Simulation summary

Q: What does rev-vdW-DF2 give for solid C16H41N3Si3 (SMILES CC(C)N=C(N(C(C)C)[Si](C)(C)C)N([Si](C)(C)C)[Si](C)(C)C) (molecular crystal, space group P-1, 2 formula units per primitive cell) (remark: this method missed its lab check on differences between like compounds; this functional's sublimation energies depend on the pseudopotentials)?
A: The molar sublimation enthalpy Δ_subH_m(298 K) is 113.7 kJ/mol.

Q: What does r2SCAN give for diffusion of Au-site Nb via Au vacancies in Au [Fm-3m, cubic] (path: the lowest for long-range travel) (remark: the same calculation in PBEsol missed its lab check)?
A: The volume of migration, defined as +∂E_m/∂p is 3.7 Å3, the strain derivative of the migration barrier for biaxial strain in the (111) plane (tensile positive), minimum over orientations is -24 meV/%, the strain derivative of the migration barrier for biaxial strain in the (111) plane (tensile positive), maximum over orientations is -14 meV/%, the min. dE_m/dε over orientations (uniaxial stress ∥ [100], tensile ε > 0) is -68 meV/% and the upper limit over orientations of the slope of hopping barrier versus tensile strain, uniaxial loading along [100] is 30 meV/%.